Within HISS, BaMoF6 (11-20) (space group R-3m) (7.5-Å-thick slab) is found to have an E_vac − E_VBM of 7.80 eV. Within PBEsol, Ti4Pd2SiGe3 (space group Amm2) is found to have a longitudinal acoustic velocity (polycrystalline average) of 6.201 km/s, an isotropic aggregate VS of 3.507 km/s and a Debye temperature from elastic wave velocities of 469.0 K. Within LDA, Mn3Ni (space group P6_3/mmc) is found to have an electronic density of states near the Fermi level (within about 0.2 eV) of 0.648 states/eV per atom. Within PET-MAD-S 1.6 (machine-learned potential), a Lu atom occupying a Ta lattice site in TaB2 (space group P-3m1) (on 1 of 18 sublattice sites) is found to have an energy of substitution of -0.95 eV.